First-principles data

Sr-doped wurtzite Zn0.67Mg0.33O with Sr on 16.7% of cation sites, stress-free, one quasi-random Zn24Mg16Sr8O48 cell, lowest unconstrained path found for polarization reversal in 48 formula units | r2SCAN+rVV10 (remark: not checked against measurements) | polarization reversal barrier: 32.6 meV per formula unit
polar orthorhombic (Pca21) HfO2 with Y on 6.25% of the cation sites and Nb on 6.25% of the cation sites, (001) film at 0% biaxial strain, one quasi-random Hf28Y2Nb2O64 cell, uniform polarization reversal through the tetragonal structure | PBEsol (remark: not checked against measurements) | polarization reversal barrier: 63.5 meV per formula unit | energy difference between the reversed and initial states at fixed dopant positions: -3.1 meV per formula unit | P_s along c (ΔP/2): 53.9 μC cm⁻²
Sb-doped wurtzite AlN with Sb on 4.17% of cation sites, stress-free, one quasi-random Al46Sb2N48 cell, lowest unconstrained path found for polarization reversal in 48 formula units | HSE06 on r2SCAN+rVV10 geometries (remark: not checked against measurements; may not be the barrier out of the starting state; the saddle is unconfirmed) | polarization reversal barrier: 85.0 meV per formula unit
zinc- and germanium-codoped wurtzite AlN, with 25% and 25% of cation sites occupied, respectively, stress-free, one quasi-random Al24Zn12Ge12N48 cell, lowest unconstrained path found for polarization reversal in 48 formula units | r2SCAN (remark: not checked against measurements) | polarization reversal barrier: 100.8 meV per formula unit
magnesium- and titanium-codoped wurtzite AlN, with 16.7% and 16.7% of cation sites occupied, respectively, (0001) film at -3% biaxial strain, one quasi-random Al32Mg8Ti8N48 cell, lowest unconstrained path found for polarization reversal in 48 formula units | r2SCAN (remark: not checked against measurements) | polarization reversal barrier: 80.3 meV per formula unit
sodium- and gallium-codoped wurtzite ZnO, with 4.17% and 4.17% of cation sites occupied, respectively, stress-free, one quasi-random Zn44Na2Ga2O48 cell, uniform polarization reversal through the layered hexagonal structure | LDA (remark: not checked against measurements) | polarization reversal barrier: 108.9 meV per formula unit | energy difference between the reversed and initial states at fixed dopant positions: 1.8 meV per formula unit | P_s along c (ΔP/2): 87.4 μC cm⁻²
polar orthorhombic HfO2 (space group 29) with cation-site Lu at 6.25% and compensating O vacancies on 1.56% of the O sublattice, (001) film at 0% biaxial strain, one quasi-random Hf30Lu2O63 cell, uniform polarization reversal through the tetragonal structure | LDA (remark: not checked against measurements) | polarization reversal barrier: 63.7 meV per formula unit | energy difference between the reversed and initial states at fixed dopant positions: 10.6 meV per formula unit | P_s along c (ΔP/2): 52.3 μC cm⁻²
polar orthorhombic (Pca21) HfO2 with Er on 6.25% of the cation sites and compensating vacancies on 1.56% of the O sites, (111) film at +2% biaxial strain, one quasi-random Hf30Er2O63 cell, uniform polarization reversal through the tetragonal structure | r2SCAN (remark: not checked against measurements; the tetragonal structure is distorted) | polarization reversal barrier: 45.2 meV per formula unit | energy difference between the reversed and initial states at fixed dopant positions: 12.3 meV per formula unit | P_s along c (ΔP/2): 41.8 μC cm⁻²
Ca-doped wurtzite ZnO with Ca on 25% of cation sites, (0001) film at -2% biaxial strain, one quasi-random Zn36Ca12O48 cell, uniform polarization reversal through the layered hexagonal structure | r2SCAN (remark: not checked against measurements) | polarization reversal barrier: 220.1 meV per formula unit | energy difference between the reversed and initial states at fixed dopant positions: 5.6 meV per formula unit | P_s along c (ΔP/2): 80.5 μC cm⁻²
Y-doped wurtzite Al0.67Sc0.33N with Y on 16.7% of cation sites, (0001) film at +3% biaxial strain, one quasi-random Al24Sc16Y8N48 cell, uniform polarization reversal through the layered hexagonal structure | r2SCAN+rVV10 (remark: not checked against measurements) | polarization reversal barrier: 65.5 meV per formula unit | energy difference between the reversed and initial states at fixed dopant positions: 1.2 meV per formula unit
sodium- and aluminum-codoped wurtzite ZnO, with 4.17% and 4.17% of cation sites occupied, respectively, stress-free, one quasi-random Zn44Na2Al2O48 cell, uniform polarization reversal through the layered hexagonal structure | r2SCAN (remark: not checked against measurements) | polarization reversal barrier: 107.3 meV per formula unit | energy difference between the reversed and initial states at fixed dopant positions: 1.4 meV per formula unit | P_s along c (ΔP/2): 84.6 μC cm⁻²
beryllium- and hafnium-codoped wurtzite AlN, with 8.33% and 8.33% of cation sites occupied, respectively, stress-free, one quasi-random Al40Be4Hf4N48 cell, uniform polarization reversal through the layered hexagonal structure | r2SCAN+rVV10 (remark: not checked against measurements) | polarization reversal barrier: 175.4 meV per formula unit | energy difference between the reversed and initial states at fixed dopant positions: -5.4 meV per formula unit | P_s along c (ΔP/2): 126.8 μC cm⁻²
polar orthorhombic HfO2 (space group 29) with cation-site Tb at 6.25% and compensating O vacancies on 1.56% of the O sublattice, stress-free, one quasi-random Hf30Tb2O63 cell, uniform polarization reversal through the tetragonal structure | r2SCAN+rVV10 (remark: not checked against measurements; the tetragonal structure is distorted) | polarization reversal barrier: 68.7 meV per formula unit | energy difference between the reversed and initial states at fixed dopant positions: 21.5 meV per formula unit | P_s along c (ΔP/2): 49.2 μC cm⁻²
magnesium- and hafnium-codoped wurtzite AlN, with 16.7% and 16.7% of cation sites occupied, respectively, (0001) film at +1% biaxial strain, one quasi-random Al32Mg8Hf8N48 cell, uniform polarization reversal through the layered hexagonal structure | r2SCAN+rVV10 (remark: not checked against measurements) | polarization reversal barrier: 191.8 meV per formula unit | energy difference between the reversed and initial states at fixed dopant positions: -6.1 meV per formula unit | P_s along c (ΔP/2): 109.9 μC cm⁻²
polar orthorhombic (Pca21) Hf0.5Zr0.5O2 with Y on 6.25% of the cation sites and Ta on 6.25% of the cation sites, (001) film at -2% biaxial strain, one quasi-random Hf14Zr14Y2Ta2O64 cell, uniform polarization reversal with oxygen crossing the cation planes, through Pbcm | r2SCAN (remark: not checked against measurements) | polarization reversal barrier: 138.2 meV per formula unit | energy difference between the reversed and initial states at fixed dopant positions: -0.1 meV per formula unit | P_s along c (ΔP/2): 67.1 μC cm⁻²
layered La-doped Pca2₁ HfO2, La on 12.5% of cation sites filling adjacent cation planes ⊥ b in turn, with compensating vacancies on 3.12% of O sites, stress-free, Hf28La4O62 cell, lowest unconstrained path found for polarization reversal in 32 formula units | HSE06 on r2SCAN+rVV10 geometries (remark: not checked against measurements) | polarization reversal barrier: 54.9 meV per formula unit
polar orthorhombic (Pca21) Hf0.75Zr0.25O2 with Ge on 6.25% of the cation sites, stress-free, one quasi-random Hf23Zr7Ge2O64 cell, lowest unconstrained path found for polarization reversal in 32 formula units | r2SCAN+rVV10 (remark: not checked against measurements) | polarization reversal barrier: 29.7 meV per formula unit
wurtzite AlN with Ca on 8.33% of the cation sites and Zr on 8.33% of the cation sites, (0001) film at +3% biaxial strain, one quasi-random Al40Ca4Zr4N48 cell, uniform polarization reversal through the layered hexagonal structure | HSE06 on r2SCAN+rVV10 geometries (remark: not checked against measurements) | polarization reversal barrier: 179.5 meV per formula unit
polar orthorhombic (Pca21) Hf0.5Zr0.5O2 with Ho on 12.5% of the cation sites and compensating vacancies on 3.12% of the O sites, stress-free, one quasi-random Hf14Zr14Ho4O62 cell, uniform polarization reversal with oxygen crossing the cation planes, through Pbcm | HSE06 on r2SCAN+rVV10 geometries (remark: not checked against measurements) | polarization reversal barrier: 191.2 meV per formula unit
polar orthorhombic (Pca21) Hf0.25Zr0.75O2 with Sr on 3.12% of the cation sites and compensating vacancies on 1.56% of the O sites, stress-free, one quasi-random Zr24Hf7SrO63 cell, lowest unconstrained path found for polarization reversal in 32 formula units | r2SCAN+rVV10 (remark: not checked against measurements) | polarization reversal barrier: 34.8 meV per formula unit
polar orthorhombic HfO2 (space group 29) with cation-site La at 6.25% and compensating O vacancies on 1.56% of the O sublattice, (001) film at +2% biaxial strain, one quasi-random Hf30La2O63 cell, lowest unconstrained path found for polarization reversal in 32 formula units | r2SCAN+rVV10 (remark: not checked against measurements) | polarization reversal barrier: 36.2 meV per formula unit
calcium- and titanium-codoped wurtzite Al0.67Sc0.33N, with 4.17% and 4.17% of cation sites occupied, respectively, stress-free, one quasi-random Al28Sc16Ti2Ca2N48 cell, lowest unconstrained path found for polarization reversal in 48 formula units | r2SCAN+rVV10 (remark: not checked against measurements; its saddle is one of uniform reversal) | polarization reversal barrier: 54.2 meV per formula unit
wurtzite GaN with Be on 8.33% of the cation sites and Ti on 8.33% of the cation sites, stress-free, one quasi-random Ga40Be4Ti4N48 cell, lowest unconstrained path found for polarization reversal in 48 formula units | r2SCAN+rVV10 (remark: not checked against measurements) | polarization reversal barrier: 101.6 meV per formula unit
polar orthorhombic ZrO2 (space group Pca2_1) with 6.25% of the cations replaced by La and 3.12% by W, stress-free, one quasi-random Zr29La2WO64 cell, uniform polarization reversal with oxygen crossing the cation planes, through Pbcm | HSE06 on r2SCAN+rVV10 geometries (remark: not checked against measurements) | polarization reversal barrier: 154.8 meV per formula unit
polar orthorhombic Hf0.5Zr0.5O2 (space group 29) with cation-site Sr at 3.12% and compensating O vacancies on 1.56% of the O sublattice, (111) film at -2% biaxial strain, one quasi-random Zr16Hf15SrO63 cell, lowest unconstrained path found for polarization reversal in 32 formula units | HSE06 on r2SCAN+rVV10 geometries (remark: not checked against measurements) | polarization reversal barrier: 29.6 meV per formula unit
polar orthorhombic Hf0.5Zr0.5O2 (space group 29) with cation-site La at 12.5% and compensating O vacancies on 3.12% of the O sublattice, (001) film at 0% biaxial strain, one quasi-random Hf14Zr14La4O62 cell, uniform polarization reversal with oxygen crossing the cation planes, through Pbcm | HSE06 on r2SCAN+rVV10 geometries (remark: not checked against measurements; includes an atom's hop to another site) | polarization reversal barrier: 195.5 meV per formula unit
calcium- and titanium-codoped wurtzite GaN, with 16.7% and 16.7% of cation sites occupied, respectively, (0001) film at 0% biaxial strain, one quasi-random Ga32Ca8Ti8N48 cell, lowest unconstrained path found for polarization reversal in 48 formula units | r2SCAN (remark: not checked against measurements) | polarization reversal barrier: 69.8 meV per formula unit
polar orthorhombic Hf0.5Zr0.5O2 (space group 29) with cation-site Er at 6.25% and compensating O vacancies on 1.56% of the O sublattice, (001) film at -2% biaxial strain, one quasi-random Hf15Zr15Er2O63 cell, lowest unconstrained path found for polarization reversal in 32 formula units | HSE06 on r2SCAN+rVV10 geometries (remark: not checked against measurements; the path passes a structure below both polar states) | polarization reversal barrier: 31.1 meV per formula unit
polar orthorhombic ZrO2 (space group 29) with cation-site Be at 3.12% and compensating O vacancies on 1.56% of the O sublattice, (001) film at -2% biaxial strain, one quasi-random Zr31BeO63 cell, lowest unconstrained path found for polarization reversal in 32 formula units | HSE06 on r2SCAN+rVV10 geometries (remark: not checked against measurements) | polarization reversal barrier: 16.1 meV per formula unit
polar o-ZrO2 co-doped with cation-site Y (3.12%) and anion-site H (1.56%), stress-free, one quasi-random Zr31YO63H cell, uniform polarization reversal with oxygen crossing the cation planes, through Pbcm | PBEsol (remark: not checked against measurements) | polarization reversal barrier: 132.8 meV per formula unit | energy difference between the reversed and initial states at fixed dopant positions: -0.1 meV per formula unit | P_s along c (ΔP/2): 65.9 μC cm⁻²
lithium- and scandium-codoped wurtzite ZnO, with 8.33% and 8.33% of cation sites occupied, respectively, stress-free, one quasi-random Zn40Li4Sc4O48 cell, lowest unconstrained path found for polarization reversal in 48 formula units | HSE06 on r2SCAN+rVV10 geometries (remark: not checked against measurements) | polarization reversal barrier: 64.2 meV per formula unit
In-doped wurtzite GaN with In on 8.33% of cation sites, (0001) film at +3% biaxial strain, one quasi-random Ga44In4N48 cell, uniform polarization reversal through the layered hexagonal structure | PBEsol (remark: not checked against measurements) | polarization reversal barrier: 407.5 meV per formula unit | energy difference between the reversed and initial states at fixed dopant positions: 0.0 meV per formula unit | P_s along c (ΔP/2): 120.4 μC cm⁻²